Calculated properties

Task: estimate the HSE12 result for TiZrTaSe6 [P3m1] (-0.75% biaxial strain in the (0001) plane).
Answer: density of states within about 0.2 eV of the Fermi level 0.253 states/eV per atom

Task: estimate the PBEsol result for Rb₄Se₃S [P3m1, #156].
Answer: hole mass (harmonic mean over directions) 0.924 m_e, shear modulus (Hill average) 8.15 GPa, Young's modulus (Hill average) 20.53 GPa, elastic constant C11 32.98 GPa and elastic constant C12 17.19 GPa

Task: estimate the optB88-vdW result for ZrHfSe₂Te₂ [P3̄m1, #164].
Answer: volume 28 Å³ per atom

Task: estimate the r2SCAN result for CuCd2GaTe4 [I-4].
Answer: volume 31 Å³ per atom

Task: estimate the PBEsol result for Ga₂BaSe₂Te₂ [Cccm, #66].
Answer: mean electron mass 0.31 electron masses

Q: What does r2SCAN give for AuSrSb [P6̄m2, #187] (ε_[112̄0] = -1.6%, uniaxial)?
A: The lowest optical phonon at the zone centre (negative if imaginary) is 34.57 cm⁻¹.

Task: estimate the PBEsol result for AlZnHgSc [F4̄3m, #216].
Answer: volume 18 Å³ per atom

Q: What does HSE06 give for GeBi2Se4 [R-3m] (at 1.5 GPa)?
A: The computed band gap is 0.7 eV.

Q: What does HSE03+SOC give for GaV₆Ti [Amm2, #38] (in the unit cell of TiNb₆Ga)?
A: The computed band gap is 0.0 eV.

Q: What does r2SCAN+D3(BJ) give for In2Ga6Se7S [P3m1] (+0.5% biaxial strain in the (0001) plane)?
A: The lowest optical phonon at the zone centre (negative if imaginary) is 11.59 cm⁻¹.

Q: What does rVV10 give for TiHf₂Se₆ [C2/m, #12] (remark: doubtful)?
A: The lowest optical phonon at the zone centre (negative if imaginary) is -59.36 cm⁻¹.

Q: What does WC give for InHf₂N [R3̄m, #166]?
A: The density of states within about 0.2 eV of the Fermi level is 0.366 states/eV per atom and the mean Fermi velocity is 4.631 10⁵ m/s.